rev-vdW-DF2 predicts that the reaction Ru(PhEt)(chd)* → Ru(cyclo[C(CH2CH2)CHCHCHCHCH])(chd)* + H* on Ru(10-15) (PhEt: ethylbenzene, chd: 1,3-cyclohexadiene) (remark: this method puts whole depositions too far uphill; a bond is so stretched that an adsorbate may be little more than its pieces) has a reaction energy (each species adsorbed separately) of 0.10 eV.

r2SCAN+rVV10//rev-vdW-DF2 predicts that dissociation of adsorbed Ta(CH3)Cl2 into Ta(CH3)Cl* and Cl* on Al-terminated Al3Ta(110) (remark: this method puts whole depositions too far uphill) has a reaction energy (each species adsorbed separately) of 0.33 eV.

rev-vdW-DF2//r2SCAN+rVV10 predicts that the reaction Si-H* + HfCp(NMe2)3 → Si-Hf(C5H5)(NMe2)2* + HNMe2 (HfCp(NMe2)3 = (cyclopentadienyl)tris(dimethylamido)hafnium) on Si(100)-(2×1), with one H on each dimer atom (1.18 nm² cell) (remark: not checked against measurements) has a reaction energy (from the separated reactants to the adsorbed products) of -0.44 eV, a reaction energy (from the separated reactants to the separated products) of -0.12 eV and a desorption energy of the gaseous product of 0.32 eV.

RPBE//rev-vdW-DF2 gives CCHCHCC* dissociation into CHCHCC* and C* on Mo(111) (remark: not checked against measurements) a reaction energy (each species adsorbed separately) of 0.11 eV.

HSE06-D3(BJ)//r2SCAN+rVV10 gives the reaction O-H* + Hf(NMe2)4 → O-Hf(NMe2)3* + HNMe2 (Hf(NMe2)4 = tetrakis(dimethylamido)hafnium) at a full inhibitor layer of butanal (bound by butanal + H* → C4H9O*; 3.0 per nm²) on hydroxylated m-ZrO2(-111) with 4.5 bridging OH/nm² (1.33 nm² surface unit cell) (remark: not checked against measurements) a reaction energy (from the separated reactants to the adsorbed products) of -1.04 eV.

rev-vdW-DF2//r2SCAN+rVV10 predicts that the reaction [C6H4N3]* + HfCl4 → Cl* + [C6H4N3]HfCl3 at a full inhibitor layer of benzotriazole (bound by benzotriazole + OH* → C6H4N3* + H2O; 2.1 per nm²), less one molecule per cell, on a-SiO2 slab with 4.1 surface OH per nm² (1.45 nm² surface unit cell) (remark: not checked against measurements; one patch of a glass that a learned potential made; the reference layer relaxed to a lower form; the slab has a lower form) has a reaction energy (from the separated reactants to the adsorbed products) of 0.05 eV and a reaction energy (from the separated reactants to the separated products) of 0.71 eV.

optB88-vdW//rev-vdW-DF2 predicts that the reaction SiCl2SiCl3* → SiCl3* + SiCl2* on Co/Si-terminated CoSi(100) (remark: not checked against measurements; an adsorbate has partly split) has a reaction energy (each species adsorbed separately) of -0.29 eV.

optB88-vdW//rev-vdW-DF2 predicts that the reaction BOCH(CH2N(CH3)2)(CH3)* → dmap* + B* on Ni(111) (dmap: 1-dimethylamino-2-propoxide) (remark: not checked against measurements) has a reaction energy (each species adsorbed separately) of 1.36 eV.

optB88-vdW//r2SCAN+rVV10 gives the reaction MoOCl4 → MoOCl3* + Cl* on clean Ta(110) surface (1.23 nm² surface unit cell) (remark: not checked against measurements; other bonds change too) a reaction energy (from the separated reactants to the adsorbed products, with the surface annealed) of -8.57 eV.

RPBE//rev-vdW-DF2 predicts that the reaction H2* → 2 H* on Al/Ni-terminated NiAl(110) precovered with 8.5 Cl per nm² (0.94 nm² cell) (remark: not checked against measurements) has a reaction energy (each species adsorbed separately) of 0.78 eV.

r2SCAN+rVV10//rev-vdW-DF2 predicts that the reaction AlH2F* → AlHF* + H* on Rh(111) (remark: this method puts whole depositions too far uphill; a bond is so stretched that an adsorbate may be little more than its pieces; the slab's lower magnetic state isn't used) has a reaction energy (each species adsorbed separately) of -0.03 eV.

r2SCAN+rVV10//rev-vdW-DF2 gives C2H5* → CH3CH* + H* on the Si-terminated (10-11) surface of hexagonal MoSi2 (remark: not checked against measurements) a reaction energy (each species adsorbed separately) of -0.14 eV.

optB88-vdW//rev-vdW-DF2 gives the elementary step Ta(NH2)F2(ad) → TaF2(ad) + NH2(ad) on ε-TaN(10-11) terminated by N atoms (remark: this method puts whole depositions too far uphill) a reaction energy (each species adsorbed separately) of -0.26 eV.

r2SCAN+rVV10//rev-vdW-DF2 gives the reaction Mo(N(CH3)2)N* + H* → MoN* + HN(CH3)2* on Mo/N-terminated β-Mo2N(001) (remark: this method puts whole depositions too far uphill) a reaction energy (each species adsorbed separately) of 0.92 eV.

RPBE//rev-vdW-DF2 predicts that the reaction CH2C(CH)N* → CH2CCH* + N* on Al-terminated θ-CuAl2(001) (remark: not checked against measurements; the surface itself rearranges) has a reaction energy (each species adsorbed separately) of -0.62 eV.

r2SCAN+rVV10//rev-vdW-DF2 predicts that the reaction SiH2I* → SiHI* + H* on Si-terminated ZrSi2(021) (axes c < a < b) (remark: not checked against measurements) has a reaction energy (each species adsorbed separately) of -0.44 eV.

r2SCAN on r2SCAN+rVV10 geometries gives the reaction In-O + H2O → In-OH + H-O of one molecule with one In-O bond in a-In2O3 (attack at the In of one InO5 unit, on a typical 2.15 Å bond whose leaving O is shared by 4 In at 96°, 102° and 110° to it) (remark: the same calculation in r2SCAN+rVV10 missed its lab check on reaction energies; a learned potential made the glass; other bonds change too; the search is unsure in glasses with a metal; the molecule falls apart with no barrier; the attacked bond doesn't fully break; counted from a lower form of the glass) a reaction energy (from the free gas and the empty glass, negative if favourable) of 0.78 eV.

optB88-vdW//r2SCAN+rVV10 gives the reaction O-H* + Mo(NtBu)2(NMe2)2 → O-Mo(NtBu)2(NMe2)* + HNMe2 (Mo(NtBu)2(NMe2)2 = bis(tert-butylimido)bis(dimethylamido)molybdenum) on Cu2O(100) with 5.6 bridging OH per nm² (a model of copper's native oxide) (1.43 nm² cell) (remark: not checked against measurements) a reaction energy (from the separated reactants to the adsorbed products) of -1.99 eV, a reaction energy (from the separated reactants to the separated products) of -1.52 eV and a desorption energy of the gaseous product of 0.47 eV.

r2SCAN+rVV10 predicts that the reaction Sb (adatom) + Si (top layer) → Sb (top layer) + Si (adatom) (an adatom's exchange into the top layer) on bare Si(001)-2×1 surface (surface cell area 2.36 nm²) (remark: not checked against measurements; a bare dimer is flat rather than buckled in some state; other bonds change too) has a reaction energy of 0.19 eV.

r2SCAN+rVV10//rev-vdW-DF2 predicts that the surface dissociation step O2(ad) → 2 O(ad) on iridium(111) (remark: not checked against measurements) has a reaction energy (each species adsorbed separately) of -2.57 eV.

rev-vdW-DF2//r2SCAN+rVV10 predicts that the reaction Hf(NMe2)4 → HfC8H24N4(H)* (in which the surface's O-H bond parts, with what it took from the surface in brackets; Hf(NMe2)4 = tetrakis(dimethylamido)hafnium) at a full inhibitor layer of hexafluoroacetylacetone (enol) (bound by Hhfac + OH* → C5HO2F6* + H2O; 2.5 per nm²) on amorphous HfO2 with 6.7 OH per nm² (1.19 nm² cell) (remark: not checked against measurements; one patch of a glass that a learned potential made; other bonds change too) has a reaction energy (from the separated reactants to the adsorbed products) of -0.09 eV.

rev-vdW-DF2 predicts that the reaction CH3C(N)NC(CH2)CH2O* + O* → CH3C(N)NC(CH2)CHO* + OH* on Cu(111) (remark: not checked against measurements) has a reaction energy (each species adsorbed separately) of -0.18 eV.

optB88-vdW//rev-vdW-DF2 gives the bond-breaking step that turns adsorbed CH3NH into adsorbed CH2NH plus hydrogen adatom on Al/Ir-terminated IrAl(110) (remark: not checked against measurements) a reaction energy (each species adsorbed separately) of -0.16 eV.

r2SCAN+rVV10//rev-vdW-DF2 gives the loss of one Cl atom from adsorbed ZnCl2 to the Co(0001) surface, leaving ZnCl* and Cl* (remark: this method puts whole depositions too far uphill) a reaction energy (each species adsorbed separately) of -0.77 eV.